DFT results

[LAK] indium aluminum oxide (InAlO3) [#194]: electron effective mass = 0.30 m0
[r2SCAN] Ba2H3NO6 [#189], +2% uniaxial strain along [0001], other dimensions held: electron effective mass = 3.63 m0
[PBE] ordered Mo0.75W0.25S2 [#44], -0.75% uniaxial strain along [001] (remark: doubtful): electron effective mass = 0.57 m0
[PBEsol] Ca2HfZrO6 [P4/mmm], on the lattice of Sr2HfZrO6: electron effective mass = 0.51 m0
[rev-vdW-DF2] zinc tin oxide (ZnSnO2) [#11]: electron effective mass = 0.43 m0
[PBE] ordered GaP0.25As0.75 [#38]: electron effective mass = 0.03 m0 [experiment: GaP0.25As0.75 (alloy, F-43m): electron mass = 0.15 m_e (5.7e+18 carriers per cm³, 300 K, n-type, reflectivity and Faraday rotation)]
[PBEsol] SrBiTe2F, sheet: electron effective mass = 0.13 m0
[PBEsol] zirconium germanate (ZrGeO4) [#113]: electron effective mass = 0.75 m0
[PBE] ordered Ga0.5Sc0.5N [#156], on the lattice of GaAlN2: electron effective mass = 0.28 m0
[PBEsol] alpha-sodium aluminate [#166], -2.4% biaxial strain in the (0001) plane: electron effective mass = 0.40 m0
[optB88-vdW] ordered Cd0.75Zn0.25S [#8], -1.2% uniaxial strain along [100]: electron effective mass = 0.13 m0
[LAK] Mg2TiGeO6 [R3]: electron effective mass = 1.66 m0
[WC] In2GaAlO6 [R3]: electron effective mass = 0.22 m0
[LDA] MgCdS2 [R-3m], -0.75% biaxial strain in the (0001) plane: electron effective mass = 0.27 m0
[PBEsol] SnSi2O6 [#5]: electron effective mass = 0.57 m0
[mBJ] PZT 50/50 (Pb2ZrTiO6) [#38]: electron effective mass = 1.19 m0
[PBEsol] lithium chromium molybdenum nitride (Li12CrMoN8) [#115] (remark: doubtful): electron effective mass = 3.94 m0
[vdW-DF-cx] H2SO3 [P1]: electron effective mass = 1.59 m0
[LDA] wurtzite boron nitride, +1.5% biaxial strain in the (0001) plane: electron effective mass = 0.42 m0
[LAK] cesium cadmium lead bromide (Cs2CdPbBr6) [#225], +2% biaxial strain in the (001) plane, other dimensions held: electron effective mass = 0.30 m0
[PBE] lithium bismuth niobium oxide (Li2BiNbO6) [#148]: electron effective mass = 0.74 m0
[PBE] Rb4SeS4 [#215]: electron effective mass = 1.84 m0
[PBEsol] Sn2GeSiO8 [#47], +4.5% shear strain between [010] and [100]: electron effective mass = 0.22 m0
[LDA] MoSeTe [P63mc]: electron effective mass = 0.48 m0